Computed values

* zinc on the aluminum site near the interface of a-Al2O3 on a-InGaZn4O7, 0.9 Å into the amorphous Al2O3 from interface 2, at a site bonded to 5 O: TASK (remark: one site in one model; shallow levels aren't counted) stable charge with the Fermi level at the VBM of amorphous InGaZn4O7 0.00 e, stable charge with the Fermi level at the CBM of amorphous InGaZn4O7 -1 e